DFT results

In4GeSb2S (I-42m) / PBEsol / lowest optical phonon at the zone centre (negative if imaginary): 39.31 cm⁻¹
Fe2 In1 Mn1 (Fm-3m) / HSE06 / net magnetic moment: 0.42 μB/atom
Re2S3Se (Pm) / vdW-DF-C09 / density of states within about 0.2 eV of the Fermi level: 0.279 states/eV per atom
Hf1 Mo3 V2 (Cmmm) / HSE06 / density of states within about 0.2 eV of the Fermi level: 0.836 states/eV per atom